Calculated properties

PBEsol predicts that a neutral Si vacancy (next to 4 Pt, 3 Si and 3 Zr) in ZrPtSi2 (Pmn21) (32-atom cell) has a density of states within about 0.4 eV of the Fermi level of 0.360 states/eV per atom.

PBE predicts that ordered Hf0.4Ti0.6C (No. 166) has a lattice constant a of 3.167 Å and a lattice constant c of 38.56 Å.

PBE gives K2TaBiO6 (Fm-3m) (remark: doubtful: the gap is so narrow that the bands may be inverted) a mean electron effective mass of 0.25 electron masses.

r2SCAN gives a sheet of LaOBiSe2 an ionization potential of 5.5 eV.